Simulation summary

Crystal; Symmetry; Theory; Result
Na1 S2 Tm1; R-3m; r²SCAN; "Tm–S nearest-neighbor distance 2.70 Å; Na–S nearest-neighbor distance 2.90 Å"
Al1 C1 Zr2; R-3m; r²SCAN; average interband dielectric loss factor ε″ over the 800–2500 nm band 23